[DFT (PBEsol)] NiAs-type NiS, initial symmetry P63mc: density of states within about 0.2 eV of the Fermi level = 0.661 states/eV per atom, mean Fermi velocity = 3.348 10⁵ m/s
[DFT (PBEsol)] Co3Fe (P4/mmm): density of states within about 0.2 eV of the Fermi level = 1.079 states/eV per atom, mean Fermi velocity = 3.072 10⁵ m/s, spin polarisation near the Fermi level = -65.37 %, largest spin moment on one atom = 2.543 μB
[DFT-LDA] ZrNi4Zn (F-43m), -1.6% uniaxial strain along [001]: density of states within about 0.2 eV of the Fermi level = 0.576 states/eV per atom, energy relative to the unstrained cell = 1.887 meV/atom, uniaxial stress, positive in tension = -3.179 GPa
[DFT (PBE)] CdBe4S4Te (R3m): density of states within about 0.2 eV of the Fermi level = 0.118 states/eV per atom
[DFT (r2SCAN)] Ni3CoGeSi3 (Pm), +3% isotropic strain within the (010) plane: density of states within about 0.2 eV of the Fermi level = 0.297 states/eV per atom, energy relative to the unstrained cell = 7.039 meV/atom, mean in-plane stress, positive in tension = 3.225 GPa
[TPSS] Zr2TaC2N (P3m1): density of states within about 0.2 eV of the Fermi level = 0.298 states/eV per atom
[DFT (PBE)] NiCoGeSi (P2_1), uniaxial ε_[010] = +3%, ε_⊥ = 0: density of states within about 0.2 eV of the Fermi level = 0.481 states/eV per atom
[DFT-LDA] BaPd2Bi2 (P4/mmm): density of states within about 0.2 eV of the Fermi level = 0.488 states/eV per atom
[DFT-LDA] ScN (Fm-3m): density of states within about 0.2 eV of the Fermi level = 0.034 states/eV per atom, shear modulus (Hill average) = 178.0 GPa, Young's modulus (Hill average) = 424.5 GPa, elastic constant C11 = 469.5 GPa, elastic constant C12 = 110.1 GPa, elastic constant C44 = 176.9 GPa
[WC] PbVS2 (P6_3/mmc), -3% isotropic strain within the (11-20) plane (remark: doubtful): density of states within about 0.2 eV of the Fermi level = 0.298 states/eV per atom
[r2SCAN+D3(BJ)-ATM] VNCl (Cmmm), at 6 GPa: density of states within about 0.2 eV of the Fermi level = 0.200 states/eV per atom, spin polarisation near the Fermi level = 50.48 %, largest spin moment on one atom = 0.931 μB
[LAK] SnTaBa2O6 (P4/mmm): density of states within about 0.2 eV of the Fermi level = 0.058 states/eV per atom